DFT results

compound  space group  case  theory  remark  result  experimental value
ZrTe$_4$  #124  -  anisotropic Eliashberg theory in PBEsol  -  critical temperature within the anisotropic Migdal–Eliashberg formalism 0.3 K  -
CsNbWN₄  P6₃  temperature: 300  r2SCAN  -  four-phonon contribution to the total scattering rate of heat-carrying phonons at 300 K (BTE, r2SCAN) 31 %; thermal-conductivity-weighted median phonon mean free path at 300 K from r2SCAN BTE calculations 2.5 nm  -
RbNaSe  #129  -  HSE06  -  theoretical band gap 2.97 eV  -
MnPdSi  #189  -  r2SCAN  -  maximum local magnetic moment 3.71 μ_B; magnetization 0.00 T; abs((N_↑ − N_↓)/(N_↑ + N_↓)) at E$_F$ 0.0 %; energetic preference for ferromagnetism over the lowest-lying alternative ordering -5 meV per magnetic atom  -
LiGa$_3$  #139  -  PBE  -  crystallographic density D$_x$ 5.30 g/cm^3; energy relative to the most stable decomposition products 16 meV per atom; atomization energy per atom 2.55 eV per atom; D(E$_F$) 0.31 per eV per atom  -
NbCrP  #62  -  PBEsol  -  formation energy from the elements -0.81 eV per atom  -
NbRe  #221  -  PBEsol  -  ω$_{ln}$ 21.4 meV; λ$_{ep}$⟨(ħω)²⟩ 79 meV²  -
RbLiTe  #129  -  DD-r2SCANH with spin-orbit coupling  -  theoretical band gap 3.73 eV  -
ordered LaIn$_{0.25}$Al$_{0.75}$  #38  -  r2SCAN  -  energy relative to the most stable decomposition products 21 meV per atom; D(E$_F$) 0.35 per eV per atom  -
CaIrSi2  Cmcm  -  r2SCAN with the coupling to phonons  -  linear specific heat coefficient at the r2SCAN level 6.37 mJ/(mol K²)  -
AlTa$_2$N$_3$  #160  -  r2SCAN  -  mean atomic volume 10.7 Å³/atom  -
LiH  P63/mmc  -  r2SCAN  -  formation energy from the elements -0.45 eV per atom  LiH (Fm-3m): formation enthalpy = -90.5 kJ/mol, or -0.469 eV/atom (298.15 K)
LiInSnTe$_4$  #82  -  r2SCAN+rVV10  -  formation energy from the elements -0.48 eV per atom  -
YbLuNi$_2$  #225  -  a learned potential, quasi-harmonic to first order, on a structure that the potential relaxed and DFT didn't  -  axial thermal expansivity (1/c)(dc/dT) at 300 K from an ML potential 12.7 10⁻⁶/K  -
YSbSiO$_6$  #149  -  a calculation of effective masses (r2SCAN on HSE06's structure, without spin-orbit coupling)  -  hole effective mass in the lightest direction 3.04 m0; largest principal effective mass of holes 7.16 m0; energy separation between the highest and second-highest valence bands at the VBM k-point 0.20 eV; smallest splitting between the lowest and next conduction bands near the conduction band minimum 2.18 eV; minimum energy spacing between the highest and second-highest valence bands near the band edge 0.03 eV  -
EuTe$_2$  #129  -  r2SCAN+rVV10  the magnetic order is undecided  magnetic moment per atom 2.15 Bohr magnetons per atom  -
PtI$_2$  #58  temperature: 300, doping: 18  r2SCAN  -  electron conductivity effective mass at n = 10¹⁸ cm⁻³ and 300 K 0.99 m0; n-type Fermi surface complexity factor N$_v$*K* (10¹⁸ cm⁻³, 300 K) 16.8; maximum n-type power factor along the best axis at 300 K (τ = 10 fs) 182.6 μW/(cm K²); hole conductivity effective mass at p = 10¹⁸ cm⁻³ and 300 K 1.38 m0; N$_v$*K* at 300 K and a hole density of 10¹⁸/cm³ 5.3; (S²σ)_max for hole doping along the highest-PF axis (CRTA, τ = 10 fs, T = 300 K) 47.0 μW/(cm K²)  -
Cs$_4$Th$_3$O$_8$  #12  -  r2SCAN  -  theoretical band gap 2.85 eV  -
LaAuBi2  P4/nmm  -  r2SCAN  -  mean atomic volume 28.1 Å³/atom  -
K$_2$BaSnS$_4$  #8  -  r2SCAN, of the electrons alone, at long wavelengths  -  optical anisotropy Δn 0.078; RI 2.081  -
AuPH2  I-42d  -  r2SCAN+rVV10  -  theoretical direct band gap 2.84 eV  -
Bi$_3$Se$_2$S$_2$Cl  #12  -  r2SCAN+D4  -  magnetic moment per atom 0.00 Bohr magnetons per atom  -
AgMgInI$_6$  #146  -  r2SCAN+rVV10  -  crystallographic density D$_x$ 5.29 g/cm^3; energy relative to the most stable decomposition products -1 meV per atom; atomization energy per atom 2.54 eV per atom  -
KNaSc2O4  R-3m  window: 120 400  PBEsol  -  wavenumber of the most intense Raman band in the 120–400 cm⁻¹ region 376 1/cm; Raman scattering efficiency of the strongest peak in the 120–400 cm⁻¹ range 152.5 10⁻⁹ per cm and steradian; differential Raman cross-section per unit volume summed over all non-LO lines between 120 and 400 cm⁻¹ 153.4 10⁻⁹ per cm and steradian; integrated intensity of the strongest Raman peak between 120 and 400 cm⁻¹ relative to the whole spectrum 81 %; highest zone-centre vibrational wavenumber excluding the longitudinal-optical (LO) shift 604 1/cm  -